When C16H18O4 (space group P-1, no. 2) is calculated with r²SCAN+rVV10, the average C Bader charge is 0.24 e, the average H Bader charge is 0.04 e and the average O Bader charge is -1.17 e.
When MgNiY (space group C2/m, no. 12) is calculated with r²SCAN, the average Y Bader charge is 1.44 e, the average Mg Bader charge is 0.97 e and the average Ni Bader charge is -2.36 e.
We ran r²SCAN on Cl3La3O7Si2 (space group P2_1, no. 4) and found that its average La Bader charge is 2.23 e, its average Si Bader charge is 3.32 e, its average O Bader charge is -1.58 e and its average Cl Bader charge is -0.75 e.
We ran r²SCAN on AuMgPdTi (space group F-43m, no. 216) and found that its average Mg Bader charge is 1.60 e, its average Ti Bader charge is 1.51 e, its average Pd Bader charge is -1.35 e and its average Au Bader charge is -1.76 e.
When ZnSnF6 (space group P-31c) is calculated with r²SCAN, the average Zn Bader charge is 1.57 e, the average Sn Bader charge is 2.87 e and the average F Bader charge is -0.74 e.
When CCl2F3I (space group Cmce, no. 64) is calculated with r²SCAN+rVV10, the average C Bader charge is 1.97 e, the average I Bader charge is 0.95 e, the average Cl Bader charge is -0.47 e and the average F Bader charge is -0.66 e.
When AgNa4 (space group I4_1/a, no. 88) is calculated with r²SCAN, the average Na Bader charge is 0.62 e and the average Ag Bader charge is -1.96 e.
We ran r²SCAN on B2C2Tb (space group P4/mbm, no. 127) and found that its average Tb Bader charge is 1.77 e, its average B Bader charge is 1.73 e and its average C Bader charge is -2.62 e.
When spinel FeS4Sc2 is calculated with r²SCAN, the average Fe Bader charge is 1.15 e, the average Sc Bader charge is 1.88 e and the average S Bader charge is -1.23 e.
When KTi2V3O12 (space group R-3c) is calculated with r²SCAN, the average K Bader charge is 0.90 e, the average Ti Bader charge is 2.43 e, the average V Bader charge is 2.30 e and the average O Bader charge is -1.05 e.
We ran r²SCAN on Pd15SnY4 (space group P4/mmm, no. 123) and found that its average Y Bader charge is 1.74 e, its average Pd Bader charge is -0.52 e and its average Sn Bader charge is 0.88 e.
We ran r²SCAN on CePt2Si2 (space group P4/nmm, no. 129) and found that its average Ce Bader charge is 1.63 e, its average Pt Bader charge is -1.64 e and its average Si Bader charge is 0.83 e.
When iron(IV) chloride (space group Cmmm, no. 65) is calculated with r²SCAN+U+rVV10, the average Fe Bader charge is 1.64 e and the average Cl Bader charge is -0.41 e.
When AlBa3Ge3 (space group Imm2, no. 44) is calculated with r²SCAN, the average Ba Bader charge is 1.14 e, the average Al Bader charge is 0.93 e and the average Ge Bader charge is -1.45 e.
When Li2Pd(OH)6·2H2O (space group P2_1/c, no. 14) is calculated with r²SCAN+rVV10, the average Li Bader charge is 0.90 e, the average Pd Bader charge is 1.58 e, the average O Bader charge is -1.20 e and the average H Bader charge is 0.62 e.
We ran r²SCAN on Y5Sc4Rh4 (space group I4/m) and found that its average Y Bader charge is 1.33 e, its average Sc Bader charge is 1.16 e and its average Rh Bader charge is -2.82 e.
When Gd4OsBr4 (space group C2/c) is calculated with r²SCAN+rVV10, the average Gd Bader charge is 1.47 e, the average Os Bader charge is -2.76 e and the average Br Bader charge is -0.78 e.
We ran r²SCAN on La2Ir3ZnGe4 (space group P-4m2) and found that its average La Bader charge is 1.61 e, its average Ir Bader charge is -1.23 e, its average Zn Bader charge is 0.21 e and its average Ge Bader charge is 0.07 e.
We ran r²SCAN on CoCr3Ta2 (space group R-3m, no. 166) and found that its average Ta Bader charge is 0.75 e, its average Cr Bader charge is -0.18 e and its average Co Bader charge is -0.95 e.
When Cd3F10Tl4 (space group I4/mmm, no. 139) is calculated with r²SCAN, the average Tl Bader charge is 0.88 e, the average Cd Bader charge is 1.49 e and the average F Bader charge is -0.80 e.
We ran r²SCAN on LaMgZn2 (space group P6_3/mmc, no. 194) and found that its average La Bader charge is 1.21 e, its average Mg Bader charge is 1.29 e and its average Zn Bader charge is -1.25 e.
When AuInTiZr (space group P4mm, no. 99) is calculated with r²SCAN, the average Zr Bader charge is 1.10 e, the average Ti Bader charge is 1.20 e, the average Au Bader charge is -1.42 e and the average In Bader charge is -0.88 e.
We ran r²SCAN on Sc4Pd2CuIn (space group R-3m) and found that its average Sc Bader charge is 1.53 e, its average Pd Bader charge is -1.83 e, its average Cu Bader charge is -1.39 e and its average In Bader charge is -1.06 e.
When AuNiZn (space group I4mm, no. 107) is calculated with r²SCAN, the average Ni Bader charge is 0.01 e, the average Au Bader charge is -0.40 e and the average Zn Bader charge is 0.39 e.
We ran r²SCAN+U on CNa2O7PV (space group P2_1, no. 4) and found that its average Na Bader charge is 0.90 e, its average V Bader charge is 2.03 e, its average C Bader charge is 2.32 e, its average P Bader charge is 3.88 e and its average O Bader charge is -1.43 e.
We ran r²SCAN on AgCa6In5 (space group P2/m, no. 10) and found that its average Ca Bader charge is 1.31 e, its average Ag Bader charge is -1.27 e and its average In Bader charge is -1.32 e.
When BaPdSr3 (space group P-1, no. 2) is calculated with r²SCAN+rVV10, the average Ba Bader charge is 0.61 e, the average Sr Bader charge is 0.62 e and the average Pd Bader charge is -2.47 e.
We ran r²SCAN+rVV10 on C10H12I4N2Pb (space group P2_1/c, no. 14) and found that its average N Bader charge is -1.17 e, its average H Bader charge is 0.27 e, its average Pb Bader charge is 1.01 e, its average C Bader charge is 0.05 e and its average I Bader charge is -0.60 e.
When KNiIrBr6 (space group P312) is calculated with r²SCAN+U+rVV10, the average K Bader charge is 0.86 e, the average Ni Bader charge is 1.01 e, the average Ir Bader charge is 0.72 e and the average Br Bader charge is -0.43 e.
When brownmillerite Fe2O5Sr2 (space group Pbcm, no. 57) is calculated with r²SCAN+U, the average Sr Bader charge is 1.60 e, the average Fe Bader charge is 1.80 e and the average O Bader charge is -1.36 e.
We ran r²SCAN on Sc3TiSn2C2 (space group P3m1) and found that its average Sc Bader charge is 1.62 e, its average Ti Bader charge is 1.55 e, its average Sn Bader charge is -1.01 e and its average C Bader charge is -2.19 e.
We ran r²SCAN+rVV10 on I7Na2RbSn2 (space group Imm2, no. 44) and found that its average Rb Bader charge is 0.89 e, its average Na Bader charge is 0.86 e, its average Sn Bader charge is 0.96 e and its average I Bader charge is -0.65 e.